First-principles data

hexagonal La2O3, O self-interstitial (O_i), charge -2, atom: O with 6 La at 2.58 to 2.60 Å and 8 O at 2.65 to 3.07 Å, part of the defect / r2SCAN ΔSCF (remark: such values missed their lab check) / O 1s XPS chemical shift vs. the mean of all oxygen sites in the defect-free crystal -1.27 eV / initial-state O 1s binding-energy shift with respect to the O site average in the pristine crystal -1.23 eV / ΔE_B(O 1s) due to final-state effects (vs. site-averaged O in the pristine host) -0.04 eV
gaseous SiEtF, name: ethylfluorosilicon / ωB97M-V without VV10//ωB97X-D3(BJ) (remark: not checked against measurements) / static electronic polarizability (α_xx + α_yy + α_zz)/3 8.52 Å^3
oxygen vacancy (V_O) close to the interface between amorphous HfO2 and amorphous InGaZn4O7, 1.8 Å into the amorphous HfO2 from interface 2, total charge +2, reaction: H in the O vacancy + H on a nearby anion → the vacancy + H2 / r2SCAN + transition-state theory with a kT/h prefactor (remark: one path at one site in one model; the products have a lower arrangement; not checked against measurements) / log10 of the ZPE-corrected reverse rate constant in s⁻¹ at 125 °C 5.9 / log10 of the ZPE-corrected reverse rate constant in s⁻¹ at 400 °C 9.0
bare Ru(0001) surface, reaction C2F3O2* → C2F3O* + O* at a full inhibitor layer of CF3COOH (bound by CF3COOH → C2O2F3* + ½ H2; 6.3 per nm²), 1.57 nm² of surface per supercell / RPBE//r2SCAN+rVV10 (remark: r2SCAN+rVV10 missed its lab check on layers' densities and losses) / energy barrier 1.57 eV
amorphous Si3N4 with 4.3 NH2 and 4.3 NH per nm², HfCl4 adsorbed on a full inhibitor layer of butylamine (bound by BuNH2 → C4H11N*; 1.7 per nm²), less one molecule per cell,, 1.16 nm² cell, gas at 10 Pa / transition-state theory on HSE06-D3(BJ)//r2SCAN+rVV10 (remark: not checked against measurements; one patch of a glass that a learned potential made; the slab has a lower form; with estimated vibrations) / log10(equilibrium coverage) of the molecularly adsorbed species at 250 °C, as a fraction of sites and with reactions neglected 0.0
aqueous conversion of [Zn(C2H7NO)(H2O)4]²⁺ (octahedral, singlet, ligand bound by 1 alcohol OH and 1 amine N, protonated at coordinated alcohol O) to [Zn(C2H7NO)(H2O)5]²⁺ (octahedral, singlet, ligand bound by 1 amine N, protonated at alcohol O), balanced by liquid water; ligand, in any protonation state: ethanolamine / r2SCAN-D4/SMD//B3LYP-D4 with no outer waters (remark: not checked against measurements) / ΔG° at 25 °C 16.6 kJ mol⁻¹
the gas-phase reaction Al(C2H5)2(EtCp) → Al(cyclo[C(CH2)CHCHCHCH])(C2H5)2 + CH3 / a collision-limit estimate on ωB97M-V//PBE0-D3(BJ) with Lindemann falloff (remark: not checked against measurements) / log10 of the upper limit to the rate constant in s⁻¹ at 300 °C in 100 Pa of N2 -10.3
elementary step MoO2Br2* → MoOBr2* + O* on Si-terminated MoSi2(10-11) (hexagonal phase) / rev-vdW-DF2 / Mo-O bond length in the transition state (breaking bond) 3.14 Å / ν_imag of the transition state (magnitude, slab frozen) 123 cm^-1 / q_Bader(ads) at the TS -2.54 e / ZPVE correction to the forward barrier height -0.02 eV
wurtzite InN, interstitial P atom (P_i), each chemical potential set to the energy per atom of the pure element / r2SCAN with HSE06 band edges (remark: an unsure finite-size correction; a lower state may be missing; the guest may have taken a host atom's site; not checked against measurements) / ΔH_f (E_F = E_VBM + E_g/2) -0.24 eV / equilibrium charge state for a mid-gap Fermi level 5 e
dissociation of adsorbed CH3CH into adsorbed CH3C and H on the Co/Si-terminated CoSi2(110) surface / r2SCAN+rVV10//rev-vdW-DF2 (remark: the same calculation in rev-vdW-DF2 missed its lab check; a much lower path may exist) / activation energy from the adsorbed reactant 1.41 eV
near-interface Si dangling bond with three O neighbours in SiO2 on the polar 4H-SiC surfaces, 4.6 Å into the amorphous SiO2 from interface 1, the Si face, (0001), of 4H-SiC against SiO2, total charge 0, reaction: Si-Cl + H2O → Si-OH + HCl / r2SCAN+rVV10 (remark: one path at one site in one model; an end point may not be fully relaxed; the path dips below its end; the products have a lower arrangement; not checked against measurements) / total-energy change from initial to final state 0.06 eV
CH3N adsorbate on TaSi2(10-12), Si-terminated / rev-vdW-DF2 (remark: this method missed its lab check) / E_form (ref. CH4(g), NH3(g), H2(g)) -0.25 eV
CaRhSn2 (Cmcm), r2SCAN structure, axes a < c < b / PBEsol + Boltzmann transport with a constant mean free path (remark: the same calculation in r2SCAN missed its lab check; a component's sign depends on the scattering that is assumed) / weak-field ordinary Hall coefficient at 295 K with the magnetic field along the a axis -2.06 ×10⁻¹⁰ m³/C / ordinary R_H (B ∥ b, B → 0, 295 K) 4.31 ×10⁻¹⁰ m³/C / ordinary Hall resistivity per unit field ρ_H/B at 295 K for weak B along c (negative for electron-like conduction) 2.36 ×10⁻¹⁰ m³/C / direction-averaged initial slope dρ_H/dB of the ordinary Hall resistivity at 295 K (negative if electron-like) 1.54 ×10⁻¹⁰ m³/C
Al3Ir (P63/mmc, No. 194), complex of one Ir atom on an Al site and one Al vacancy / RPBE (remark: not checked against measurements; a lower form of the defect may exist; the crystal distorts easily, so it may depend on the cell; may not be converged with the cell's size) / pairing energy for Al vacancy and Ir on Al's site (positive means attraction) -0.39 eV
reactant complex for HfI4 + B(OH)(OSiH3)2 → Hf(OB(OSiH3)2)I3 + HI in the gas phase, singlet; second reactant: a molecular model of boron's hydroxyl; surface modeled: silica / ωB97X-D3(BJ) / separation of the hydrogen and iodine atoms between which the reaction forms a bond 3.40 Å / MBO(H–I) for the bond formed during the reaction 0.00
bare Cu(111) surface, reaction Hf(NEtMe)4 → C12H31HfN4* + H* (by C-H scission; Hf(NEtMe)4 = tetrakis(ethylmethylamido)hafnium) at a full inhibitor layer of ethanol (bound by EtOH → C2H5O* + ½ H2; 4.7 per nm²), less one molecule per cell,, 1.48 nm² of surface per supercell / r2SCAN+rVV10 / interatomic distance between the reacting carbon and hydrogen atoms at the transition state 2.09 Å / interatomic distance between the reacting hydrogen and copper atoms at the transition state 1.72 Å / interatomic distance between the reacting carbon and copper atoms at the transition state 3.04 Å
the aqueous cleavage of the Si-O bond of Si(OSiH3)2(CH3)-OSiH3 (a cluster model of a low-k organosilicate) by H2F3⁻, 3 further explicit waters, etchant at 1 mol/L, associative path / PBE0-D3(BJ)/SMD//B3LYP-D4 (remark: this method missed its lab check; the change with temperature is unreliable) / common logarithm of the transition-state theory (TST) rate per bond per second in 1 molar etchant at 80 °C -0.2
H-atom loss on electron ionization of gaseous WH2Cl2 (products: WHCl2⁺ + H + 2 e⁻) / CCSD(T)//ωB97X-D3(BJ) (remark: not checked against measurements) / thermochemical threshold E_th(0 K) 10.97 eV
indium zinc oxide (amorphous, 1 In per 2 Zn), O atom (bonded to 3 In and 1 Zn; 3.22 Å from the defect) at an O vacancy (charge 0; the missing O was bonded to 2 In and 2 Zn; nearest metals Zn at 1.7 Å, In at 1.8 Å, In at 2.1 Å, Zn at 2.9 Å and Zn at 3.5 Å) / r2SCAN (remark: not checked against measurements; a learned potential made the glass; it may ionize in a larger cell; with the core hole its sign may differ) / initial-state contribution to the O 1s binding energy shift from the average over O atoms in the defect-free film 0.10 eV / initial-state O 1s core-level shift (CLS) from the same atom's binding energy in the pristine structure 0.15 eV
B2H6 on the fluorinated (001) surface of monoclinic HfO2 carrying 7.6 bridging F atoms per nm², coverage 0.95 per nm², reacted: 1 of its B on 1 O, 1 of its B on 1 Hf, 1 of its H on 1 Hf, rearranged, and in the adsorbate 1 B-H bond opened / r2SCAN+rVV10 (remark: not checked against measurements; one of several forms of this termination; the surface is metastable, as it has a lower form; other products may be lower) / reactive adsorption energy from the gas (negative if exothermic) -0.89 eV
zinc-blende AlP (F-43m, No. 216), Zr incorporated on the Al sublattice (ZrAl), [defect] = 1×10²⁰ cm⁻³, q = +1, ignoring scattering from mobile carriers / PBEsol (partly with r2SCAN force constants) + T-matrix and Boltzmann transport (remark: the same calculation in r2SCAN missed its lab check on dopants that give free carriers; the defect's scattering is probably a little low; from a small supercell, whose images affect the defect strongly) / phonon thermal conductivity at 300 K with defect-induced force-constant changes but no mass difference 45.8 W/m·K
the gas-phase ion-pair formation e⁻ + ZnMe(OCH2CF3) → ZnMe⁺ + OCH2CF3⁻ + e⁻ / ωB97M-V//ωB97X-D3(BJ) (remark: not checked against measurements) / thermochemical threshold E_th(0 K) 8.78 eV
a-SiO2 with an OH site density of 4.1 sites/nm², reaction [CH2O3S]H* + RuO4 → [CH2O3S]ORuO2(OH)* at a full inhibitor layer of methanesulfonic acid (bound by MeSO3H + OH* → CH3SO3* + H2O; 3.4 per nm²), less one molecule per cell,, 1.45 nm² of surface per supercell / r2SCAN+rVV10 (remark: an unconfirmed saddle; one patch of a glass that a learned potential made; the slab has a lower form) / q_B(reacting C, TS) from Bader charge analysis -0.20 e / q_B(reacting H, TS) from Bader charge analysis 0.49 e
gas-phase dissociation 4-FC6H4NH2 → C6H5FN (SMILES [NH]c1ccc(F)cc1) + H, parent molecule: 4-fluoroaniline / B2GP-PLYP-D3(BJ)//ωB97X-D3(BJ) (remark: not checked against measurements; spin-contaminated) / dissociation energy at 0 K 3.94 eV